Simulation summary

* In2Al2PAs3 [R3m], on the lattice of In2Al2PSb3: vdW-DF-C09 theoretical band gap 0.00 eV